intermetallic MgVRhIr (space group F-43m) by DFT-r2SCAN → energy of formation -0.48 eV/atom
hilgardite-type Eu2B5O9Br by DFT-r2SCAN → energy of formation -2.79 eV/atom
KFeAs (potassium iron arsenide) (space group P4/nmm) by r2SCAN+rVV10 → energy of formation -0.37 eV/atom
KCmSiSe4 (space group P21) by r2SCAN+rVV10 → energy of formation -1.39 eV/atom
AgClO4·H2O (space group Pbca) by r2SCAN+rVV10 → energy of formation -0.42 eV/atom
CaRhPdGe2 (calcium rhodium palladium germanide) (space group I-4m2) by DFT-r2SCAN → energy of formation -0.77 eV/atom
RbK3P2O7 (space group C2221) by DFT-r2SCAN → energy of formation -2.44 eV/atom
CaNpO4 (space group C2/m) by r2SCAN+U → energy of formation -3.17 eV/atom